Calculated properties

Within PBEsol, the (100) surface of LaYSi in I4/mmm (6.7 Å film) is found to have an average distance from each atom to its closest neighbor of 3.003 Å, a vertical distance between the film's topmost and bottommost nuclei of 5.371 Å and a shortest interatomic contact of 2.852 Å.
A slab model of the (100) surface of ThSb2 (about 9 Å thick, with Bi for the outermost Sb) was studied in PBEsol, where its average distance from each atom to its closest neighbor equals 3.104 Å, its separation of the outermost nuclei along the surface normal equals 7.944 Å and its distance from a substituent to the closest unsubstituted atom of the slab equals 3.133 Å.
Within PBEsol, the (010) surface of InGaPAs in Pm (14.2 Å film) is found to have an average distance from each atom to its closest neighbor of 2.418 Å, a vertical distance between the film's topmost and bottommost nuclei of 13.06 Å and a shortest interatomic contact of 2.320 Å.
Within PBE, the trigonal Sn2PbS3 (10-10) surface in No. 164 (14.5 Å film) is found to have an average distance from each atom to its closest neighbor of 2.700 Å, a vertical distance between the film's topmost and bottommost nuclei of 13.62 Å and a shortest interatomic contact of 2.571 Å.
The (11-20) surface of rhombohedral Bi in R-3m (13.7 Å film) was studied in PBE, where its average distance from each atom to its closest neighbor equals 3.053 Å, its vertical distance between the film's topmost and bottommost nuclei equals 11.27 Å and its shortest interatomic contact equals 3.042 Å.
Within PBEsol, the (100) surface of In2AlNSb2 in I-4m2 (4.1 Å film) is found to have an average distance from each atom to its closest neighbor of 2.355 Å, a vertical distance between the film's topmost and bottommost nuclei of 4.642 Å and a shortest interatomic contact of 2.040 Å.
Within rev-vdW-DF2, a two-dimensional crystal of hexagonal BAs in No. 194 (1 layer) is found to have an average distance from each atom to its closest neighbor of 1.956 Å, a separation of the outermost nuclei along the surface normal of 0.000 Å and a unit-cell parameter a of 3.387 Å.
Within PBE, the (110) surface of zinc-blende AlAs in F-43m (8.1 Å film) is found to have an average distance from each atom to its closest neighbor of 2.456 Å, a vertical distance between the film's topmost and bottommost nuclei of 6.565 Å and a shortest interatomic contact of 2.446 Å.